Computed values

Calculations on the (0001) surface of Ba3MnN3 (space group P63/m) (10.9 Å film) with GGA-PBEsol yield a net moment of 0.14 μB/atom.
Calculations on RuPb2 (space group I4/mcm, No. 140) with OFR2 yield an energy of formation of 0.22 eV/atom.
With vdW-DF-cx, we obtain for neutral vanadium on the Nb site in NbV2Ga2 (space group P4/mbm, No. 127) (30 atoms/cell) a density of states within about 0.4 eV of the Fermi level of 0.635 states/eV per atom.
With GGA-PBEsol, we obtain for a (10-10)-oriented ScNiAl surface (space group P-62m, No. 189) (slab thickness = 17.7 Å) a surface energy of 1.99 J/m2.
Calculations on a (110)-oriented cadmium diarsenide surface (space group Pna2_1, No. 33) (slab thickness = 9.9 Å) with PBEsol+D3(BJ) yield an ionization energy of 4.64 eV.
With HSE, we obtain for a (100)-oriented Cs2PbF2Cl2 surface (space group I4/mmm, No. 139) (slab thickness = 12.2 Å) a surface energy of 0.18 J/m2.
Calculations on neutral Al on the As site (Al_As) (next to 4 Al) in InAl4P2As3 (space group I-4m2, No. 119) (30-atom cell, chemical potentials of the pure elements) with GGA-PBEsol (remark: doubtful) yield a defect formation energy of 3.91 eV.
Calculations on a substitutional C impurity at the N site (C_N) (site 2 of 2) in Sc4ZnN3 (space group P6_3/mmc, No. 194) (doped with 5.56% carbon) with rVV10 yield a density of states within about 0.4 eV of the Fermi level of 0.420 states/eV per atom.
Calculations on a (110)-oriented Au8Ge surface (space group I4/mmm, No. 139) (slab thickness = 6.2 Å) with r²SCAN yield a calculated band gap of 0.00 eV.
Calculations on a (10-10) film of La6In2Sb (about 8 Å thick (on the ordered crystal's own axes)) with HSE yield a work function of 3.13 eV.
Calculations on the (100) surface of Sr3GeO (space group Pnma) (7.1 Å film) with r²SCAN+D3(BJ)-ATM yield a surface energy of 0.70 J/m2.
With r²SCAN, we obtain for a (010)-oriented CuInGa3 surface (space group P2_1/m, No. 11) (slab thickness = 3.9 Å) a work function of 4.34 eV.
With r²SCAN, we obtain for TaNbS4 (space group I41md) a calculated band gap of 0.00 eV.
Calculations on Li2ThAs2 (space group P-3m1, No. 164) with HSE yield a calculated widest gap near the Fermi level of 1.482 eV and a calculated gap between filled and empty levels of 1.482 eV.
With SCAN+rVV10, we obtain for a (010)-oriented In2GaP2Sb surface (space group Cm, No. 8) (slab thickness = 4.2 Å) a calculated smallest direct gap of 1.802 eV.
Calculations on Sc2RhIn8 (space group P4/mmm, No. 123) with HSE yield a density of states within about 0.4 eV of the Fermi level of 0.310 states/eV per atom.
Calculations on In3NPSb (space group Cm, No. 8) with GGA-PBEsol yield a calculated band gap of 0.00 eV.
With HSE, we obtain for a (110) thin film of Ta4VMo (t ≈ 9 Å, outermost V atoms replaced with Ti) a work function of 4.89 eV.
Calculations on a substitutional Li impurity at the Mg site (Li_Mg) (4-fold site) in magnesium boron nitride (space group P4/mmm, No. 123) (1-in-24 replacement) with r²SCAN+rVV10 (remark: doubtful) yield a net spin moment of the cell of 0.999 μB and a largest spin moment on one atom of 0.143 μB.
With GGA-PBEsol, we obtain for a (001)-oriented CsI4 surface (space group P2_1/c, No. 14) (slab thickness = 20.4 Å) an electron affinity of 3.70 eV.
With GGA-PBEsol, we obtain for BaSn2Te3 (space group P-1, No. 2) a volume of 35.0 Å³/atom.
With HISS, we obtain for YMnC2 (space group P63/mmc) a net moment of 0.82 μB/atom.
Calculations on Sr2PtI (space group P21/m) with TM yield a calculated band gap of 0.00 eV.
Calculations on neutral Li on the Nb site (Li_Nb) in lithium orthoniobate (space group Pmn2_1, No. 31) (32-atom cell, chemical potentials of the pure elements) with r²SCAN+D3(BJ) yield a defect formation energy of 12.83 eV.